GGA-PBE predicts that HgZrNSb (P3m1) (on the lattice of HgTiNSb) has a mean Fermi velocity of 2.739 10⁵ m/s.

BLYP predicts that NiCu (Pm-3m) has a mean Fermi velocity of 2.195 10⁵ m/s and a largest spin moment on one atom of 0.168 μB.

GGA-PBEsol predicts that SmGd (P6_3/mmc) (remark: doubtful) has a mean Fermi velocity of 0.633 10⁵ m/s.

r2SCAN+rVV10 gives TaAs (P63/mmc) (remark: doubtful) a mean Fermi velocity of 4.043 10⁵ m/s.

r2SCAN+rVV10 predicts that VSe2 (P-3m1) (remark: not the ground state; doubtful) has a mean Fermi velocity of 1.899 10⁵ m/s.

r2SCAN+D3(BJ) gives SnBiBr (P3m1) a mean Fermi velocity of 3.521 10⁵ m/s.

GGA-PBEsol predicts that delta-TiH2 (biaxially strained by -2.25% in the (110) plane) (remark: doubtful) has a mean Fermi velocity of 2.052 10⁵ m/s.

SCAN predicts that bcc W has a mean Fermi velocity of 8.873 10⁵ m/s.